Calculated properties

Task: estimate the rev-vdW-DF2 result for Mo((CH3)3CN)2(N(CH3)2)2(NH) adsorbed on Mo/N-terminated β-Mo2N(001).
Answer: shortest bond from adsorbate Mo to surface N 2.39 Å, shortest bond from adsorbate Mo to surface Mo 3.28 Å, shortest bond from adsorbate N to surface Mo 1.97 Å, longest C-C bond length within the adsorbate 1.55 Å, longest Mo-N bond length within the adsorbate 2.23 Å and longest C-N bond length within the adsorbate 1.50 Å

Task: estimate the r2SCAN+rVV10 result for MoCl5 on NH2/NH-covered amorphous Si3N4 (4.3 and 4.3 per nm², respectively) (undissociated, 0.86 molecules/nm²) (remark: one small patch, and a learned potential made the glass; the surface is metastable, as it has a lower form).
Answer: shortest bond from adsorbate Mo to surface N 2.21 Å, shortest hydrogen bond (N-H···Cl, from the surface's H to the acceptor) 2.50 Å and largest change in Mo-Cl bond length on adsorption 0.128 Å